{"formula": "monoclinic lithium yttrium scandium selenide (Li2YScSe4)", "sg": "P2/m", "xc": "EV93", "remark": "doubtful", "conduction-band effective mass [m0]": 0.60}
{"formula": "trigonal Pb2TeCl2", "sg": "P-3m1", "xc": "LDA", "conduction-band effective mass [m0]": 0.30}